| formula | space group | case | functional | remark | result |
|---|---|---|---|---|---|
| monoclinic Ga₂O₃ | - | S_O, 3-fold Ga-coordinated O site, mean distance 1.91 Å, total magnetic moment 1 μB for q = +1 and 0 μB for q = 0 | DD-r²SCAN | one charge is never the lowest (negative U); such values missed their lab check | relaxation energy in charge state +1, from the equilibrium geometry of charge state 0 1.00 eV; Huang–Rhys factor in charge state +1, starting from the geometry of charge state 0 29; energy of the effective phonon mode at charge +1, 1D configuration coordinate for the +1/0 transition 27 meV; relaxation energy in charge state 0, from the equilibrium geometry of charge state +1 1.11 eV; Huang–Rhys factor in charge state 0, starting from the geometry of charge state +1 31; energy of the effective phonon mode at charge 0, 1D configuration coordinate for the +1/0 transition 29 meV |
| α-quartz SiO₂ | #154 | Hf_Si–S_O complex, charge +3, spin 1/2, about C1 symmetry, nucleus: Hf with 6 O at 1.89 to 2.56 Å, part of the defect, 3.84 Å from the atom with the most spin | hybrid DFT (HSE06) | - | integrated spin magnetization in the atom's Voronoi volume 0.002 electrons; d-orbital spin population in the atom's PAW sphere 0.002 electrons |
| amorphous multicomponent oxide with In, Ga and Zn cations in a mole ratio of 4:1:1 | - | O atom (bonded to 1 In and 2 Zn; 3.02 Å from the defect) at interstitial H (charge +1; as a hydroxyl; nearest metals Ga at 2.3 Å, Ga at 2.6 Å, In at 2.7 Å, Zn at 3.2 Å and In at 3.2 Å) | LAK on r²SCAN geometries | such values missed their lab check; a learned potential made the glass | ¹⁷O QCC (C_Q) 4.69 MHz |
| HfSiO4 | I41/amd | La on Hf's site next to Ti on Hf's site, charge +1, spin 1, about C1 symmetry, nucleus: Ti with 7 O at 1.91 to 2.10 Å, part of the defect, 3.03 Å from the atom with the most spin | PBEsol on HSE06 geometries | transition-metal guests' couplings missed their lab check | isotropic part of the ⁴⁷Ti hyperfine tensor -0.02 MHz; A_dip(⁴⁷Ti) (A∥ = A_iso + 2A_dip) 0.04 MHz |
| splitting of adsorbed cod into adsorbed cyclo[CH₂CH₂CHCHCH₂CHCHCH] and adsorbed H on Rh(100) | - | cod: 1,5-cyclooctadiene | harmonic transition-state theory on optB88-vdW//rev-vdW-DF2 | the same calculation in rev-vdW-DF2 missed its lab check on barriers | log10 k_fwd (s⁻¹) at 200 °C 11.4; log10 k_fwd (s⁻¹) at 300 °C 11.6; log10 k_fwd (s⁻¹) at 400 °C 11.8; 300 °C reverse rate constant per site at unit coverages, log10(k/s⁻¹) 6.4; log10 of the probability of reaction per surface impingement from the gas at 300 °C 0.0 |
| (Sc, Mo)-codoped t-Hf₀.₅Zr₀.₅O₂ (P42/nmc) with dopants on 12.5% and 6.25% of cation sites, respectively | - | fully relaxed, single Hf₁₃Zr₁₃Sc₄Mo₂O₆₄ SQS | r²SCAN+rVV10 | - | effective coordination number of molybdenum 4.2; average bond distance of Mo to its bonded neighbors 1.815 Å; effective coordination number of oxygen 3.2; average bond distance of O to its bonded neighbors 2.106 Å |
| pre-reaction complex of the gas-phase protolysis Ta(CH₃)₂(NH₂)Cl₂ + NH₃ → Ta(CH₃)(NH₂)₂Cl₂ + CH₄ | - | singlet state | ωB97X-D3(BJ) | - | molar entropy at 298 K and 1 bar referenced to the isolated reactants -162.2 J/(mol K); sum of Hirshfeld charges on the atoms of the first reactant -0.26 e |
| amorphous In-Ga oxide (In:Ga = 1:2) | - | In atom (bonded to 6 O; to 5 O without the defect; 2.45 Å from the defect) at interstitial H (charge +1; as a hydroxyl; nearest metals Ga at 2.3 Å, Ga at 2.4 Å, In at 2.5 Å, Ga at 3.0 Å and In at 3.0 Å) | DFT (r2SCAN) | such values missed their lab check, which had only other elements; a learned potential made the glass | quadrupole coupling constant C_Q of ¹¹⁵In -207 MHz; EFG asymmetry parameter η 0.71 |
| defect complex of Si_Hf and H near the interface of amorphous HfO₂ on amorphous InGaZnO₄ | - | 2.6 Å into the a-HfO₂ from interface 1 | DFT (r2SCAN) | one site in one model; includes a wider rearrangement of the stack; its depth differs with its charge; not checked against measurements | energy change on passivation, atoms exchanged with H₂ molecules, Fermi level at midgap of amorphous InGaZnO₄ (negative if exothermic) -2.26 eV |
| reaction CoCp(CO)2* → CoCp(CO)* + CO* on Co/Si-terminated CoSi(100) precovered with 5.1 CH3 per nm² | - | surface cell area 1.56 nm² | harmonic transition-state theory on rev-vdW-DF2 | this method missed its lab check on clean surfaces' barriers; may be too fast, as any rise to the separated fragments isn't counted | log10 k_fwd (s⁻¹) at 200 °C 3.2; log10 k_fwd (s⁻¹) at 300 °C 5.0; log10 k_fwd (s⁻¹) at 400 °C 6.2; log10 of the probability of reaction per impinging gas molecule at 300 °C, provided the layer does not block it -0.1 |
| AuAl₂ | #225 | Pᵢ diffusion, resting state: P_Au + kicked-out Au | r²SCAN+rVV10 on rescaled r²SCAN geometries | not checked against measurements; the lowest interstitial has a host atom off its site, which may take a high barrier to reach; in the undisturbed crystal it would dissolve less, bind to vacancies more strongly and perhaps move faster; reaching this path from the most stable site may cost more | Em (3D diffusion, without ZPE) 1.17 eV; 3D diffusion barrier with r2SCAN zero-point correction 1.17 eV |
| α-Al2O3 | R-3c | interstitial Au, charge 0, spin 1/2, about C1 symmetry, nucleus: Al with 5 O at 1.77 to 1.99 Å, 2.41 Å from the atom with the most spin | DD-PBE0 on HSE06 geometries | this charge is never the stable one; the sign means little, as η is near 1 | ²⁷Al quadrupolar coupling constant 5.82 MHz |
| product complex of the gas-phase ligand exchange TiCpCl3 + Zn(C2H5)2 → Ti(C2H5)CpCl2 + Zn(C2H5)Cl | - | singlet state | r²SCAN-D4//ωB97X-D3(BJ) | not checked against measurements | 298 K enthalpy referenced to the isolated reactants -44.9 kJ/mol |
| BN | #216 | vanadium replacing B, charge -1, spin 3/2, about C3v symmetry, nucleus: B with 4 N at 1.50 to 1.58 Å, 2.64 Å from the atom with the most spin, mean of 3 alike | PBEsol on HSE06 geometries | - | isotropic ¹¹B hyperfine coupling constant 4.30 MHz; ¹¹B anisotropic hyperfine constant b (A∥ = a + 2b) 1.02 MHz; CQ(¹¹B) -0.48 MHz; integrated spin magnetization in the atom's Voronoi volume 0.031 electrons |
| bare Co(0001) | - | ordered monolayer of the phosphonic acid C18H39O3P (R-PO(OH)2 → RPO3H* + ½ H2, R = octadecyl), 3.17 molecules per nm², 1 per cell | optB88-vdW on rev-vdW-DF2 geometries | not checked against measurements; noisy by about 0.05 eV | φ (uncoated substrate) 5.23 eV |
| gaseous Re(OH)2 | - | name: dihydroxorhenium | binary-encounter-Bethe (BEB) theory on G0W0 levels//ωB97X-D3(BJ) | not checked against measurements; a ground state's spin is unsure | total ionization cross section at an incident electron energy of 8 eV 0.0825 Å²; total ionization cross section at an incident electron energy of 10 eV 0.543 Å²; total ionization cross section at an incident electron energy of 12 eV 1.30 Å²; total ionization cross section at an incident electron energy of 15 eV 2.70 Å²; total ionization cross section at an incident electron energy of 20 eV 4.91 Å²; total ionization cross section at an incident electron energy of 30 eV 7.76 Å² |
| slab model of the monoclinic Hf₀.₅Zr₀.₅O₂ (001) surface (P21/c, free-standing, 6 cation layers) | - | Hf/Zr alternating planes, 2×1 cell, bare surfaces, 1 Ba_Hf and 1 V_O per 53 Å² cell, dopants in the subsurface cation layer of the face whose vacuum level was lower before doping | one-shot HSE06 on r²SCAN+rVV10 orbitals and geometries | not checked against measurements; the k-mesh can miss a band edge | IE at the face with the higher vacuum level in the undoped film 8.85 eV; ionisation potential at the surface with the lower vacuum level before doping 8.03 eV; χ, face with the higher vacuum level pre-doping 3.39 eV; χ at the face whose vacuum level was lower before doping 2.56 eV; computed bandgap energy (counting any surface states) 5.47 eV |
| wurtzite ZnO with Ca on 25% of the cation sites | - | (0001) film at 0% biaxial strain, one quasi-random Zn36Ca12O48 cell | r²SCAN+rVV10 | - | Bader charge of Ca (average) 1.53 e; Bader charge of O (average) -1.33 e |
| amorphous Ga-Zn-O with Ga:Zn = 1:1 | - | O atom (bonded to 2 Ga and 1 Zn; 3.50 Å from the defect) at an O vacancy with one H 2.2 Å away (charge -1; as H on metal; the missing O was bonded to 1 Ga and 3 Zn; the metals nearest to the vacant site are Zn at 1.5 Å, Zn at 1.9 Å, Zn at 2.1 Å, Ga at 2.3 Å and Ga at 3.4 Å) | DFT (r2SCAN) | not checked against measurements; a learned potential made the glass; the structure isn't a minimum in HSE06; metals trap two of the electrons; without the cell's charged background, about 0.2 eV higher per unit of positive charge; with the core hole its sign may differ | initial-state chemical shift of the O 1s binding energy from its mean in the defect-free film -0.03 eV; initial-state O 1s core-level shift (CLS) from the same atom's binding energy in the pristine structure 0.07 eV |
| reaction Ru(EtCp)(dmpd)* → Ru(cyclo[C(CH2CH3)CCHCHCH])(dmpd)* + H* on Ru(10-15) precovered with 5.9 CO per nm² | - | 1.69 nm² cell, dmpd: 2,4-dimethylpentadienyl | optB88-vdW//rev-vdW-DF2 | the same calculation in rev-vdW-DF2 missed its lab check on clean surfaces' barriers; the barrier may be too high, as the path starts above the reactants' lowest state | reaction barrier measured from the adsorbed reactant 1.72 eV |
| bare WC(0001), ending in W | - | ordered monolayer of the carboxylic acid C11H5F17O2 (R-COOH → RCOO* + ½ H2, R = 1H,1H,2H,2H-perfluorodecyl), 2.73 molecules per nm², 1 per cell | rev-vdW-DF2 | this kind of calculation missed its lab check; such changes were mostly too negative; a carboxylate has bent over, and binds through its carbon too | Φ_coated − Φ_uncoated -0.06 eV |
| diamond cubic Si | #227 | Pt_Si–Liᵢ complex, charge 0, Cs but nearly C3v symmetry, local vibrational mode: the only one | DFT (r2SCAN) | the ground state's spin is unsure; may depend on the cell's size and k-points | fraction of the mode's kinetic energy on a Si atom 2.44 Å from the defect's Li atom (larger fraction of 2 such atoms) 0.25; fractional contribution of the defect's lithium atom to the kinetic energy of the mode 0.17; lesser of the fractional contributions to the mode kinetic energy from the 2 Si neighbours 2.44 Å away from the Li of the defect 0.15; squared amplitude of the normalized mass-weighted eigenvector on a Si atom close to the defect 0.10; fraction of the mode's kinetic energy on a Si atom 2.70 Å from the defect's Li atom 0.02 |
| rutile TiO₂ supercell (16 formula units) containing 1 oxygen vacancy and 2 In substituting for Ti | - | stress-free P1 phase, most stable arrangement tested, ideal rutile frame with a ≤ b, single-domain state at fixed strain and 0 K | r²SCAN+rVV10 with PBEsol's Born charges and ε∞ | this method missed its lab check; the rutile cell can't hold a distortion that may lower it; undoped rutile TiO2 comes out much too soft | average static permittivity ⟨εs⟩ 88.7; static εr (E ∥ a) 58.4; static dielectric constant along b 57.5; c-axis static κ 150 |
| ZnTe (F-43m) with 6.25% of the Te atoms replaced by N (1.1×10²¹ cm⁻³) | - | uncharged dopants in a regular array, lattice held at its r2SCAN+rVV10 size and shape before doping, -43m symmetry at the dopant | DFT (r2SCAN) | not checked against measurements | mean nearest-neighbour distance of nitrogen 1.988 Å; distance of N from the ideal lattice position 0.00 Å; average first-nearest-neighbor (1NN) distance at the host site prior to substitution 2.633 Å |
| gas-phase dissociative electron attachment e⁻ + YH(tBu)2 → YH(tBu) + tBu⁻ | - | - | r²SCAN-D4//ωB97X-D3(BJ) | not checked against measurements | thermochemical threshold Eth(0 K) 2.47 eV |
| GaN(0001) surface with spectator H adatoms away from the reaction site | - | reaction H2O(g) + CH3* → OH* + CH4(g) (exchange with a surface group; the molecule's H atom bonds to the surface group's C atom, and the rest of the molecule stays on the surface) at a surface Ga atom, 0.75 ML H coverage, H on an adjacent Ga, 1.05 nm² surface cell | r²SCAN+rVV10 | - | Bader partial charge of the reacting gallium atom at the transition state 1.64 e; Bader partial charge of the reacting carbon atom at the transition state -0.50 e; Bader partial charge of the reacting oxygen atom at the transition state -1.21 e; Bader partial charge of the reacting hydrogen atom at the transition state 0.44 e |
| amorphous TeO2 | - | reaction Te-O + H2O → Te-OH + H-O of one molecule with one Te-O bond, at one 1.86 Å bond picked as typical, with the attacked Te bonded to 4 O, and the leaving O to 2 Te at an angle of 156° to the bond | r²SCAN on r²SCAN+rVV10 geometries | not checked against measurements; a learned potential made the glass | pre-reaction complex (PRC) formation energy from the free gas molecule and the empty glass host -0.19 eV |
| F on O's site in amorphous In-Ga-Zn oxide (In:Ga:Zn = 2:1:1) | - | at an O site originally bonded to Ga at 1.83 Å, Ga at 1.88 Å, In at 2.12 Å | DFT (r2SCAN) | a learned potential made the glass; not checked against measurements; one site in one model | Fermi level, counted upwards from the conduction band minimum, at which the ion takes two electrons and parts into a neutral O vacancy and a distant ion (charge +1) 0.84 eV |
| HfZrO₄ | #7 | Al_Zr, overall spin moment 2 μB when the defect charge is +1, 1 μB when it is 0 | DD-r²SCAN | the same atoms are lower as another defect; the host also self-traps holes; from an extrapolated curve; such barriers missed their lab check, and real ones can be far lower | Eb,p (classical, CC diagram, q = 0 before capture) 0.02 eV; nonradiative hole capture barrier in the Marcus approximation, charge state 0 before capture 0.02 eV |
| amorphous As2Se3 | - | reaction Se-Se + H2O → Se-OH + H-Se of one molecule with one Se-Se bond, mean over 3 typical bonds | r²SCAN on r²SCAN+rVV10 geometries | barely checked against measurements; a learned potential made the glass; probably about 0.2 eV too low, to judge by coupled cluster on molecules; many such bonds gave no path | transition-state energy relative to the gas-phase molecule and pristine glass 1.87 eV; activation barrier ΔE‡ referenced to the molecule's most stable precursor state at the bond 2.09 eV |
| zinc-blende SiGe | F-43m | P on Ge's site next to a vacancy of Si, an ordered alloy, net spin 1 μB at charge 0 and 2 μB at charge -1 | HISS + one-dimensional multiphonon theory with HSE06 coupling | the spin is unsure; the carrier changes its orbital on the way; from an extrapolated curve; other routes probably dominate; such values missed their lab check badly, and real capture can be far faster | hole capture cross section by direct multiphonon emission at 300 K for the defect in charge state -1 4.9e-18 cm² |
| zinc-blende GaAs | F-43m | C on As's site next to a vacancy of As, charge +1, spin 1/2, about Cs symmetry, nucleus: Ga with 1 C at 1.98 Å and 2 As at 2.46 Å, 4.74 Å from the atom with the most spin | DD-PBE0 on HSE06 geometries | this charge is never the stable one | integrated spin magnetization in the atom's Voronoi volume 0.036 electrons |